Computed values

Crystal & Symmetry & Theory & Bulk modulus [GPa] \\
\hline
Na2Pd6P & Fm-3m & r²SCAN & 116 \\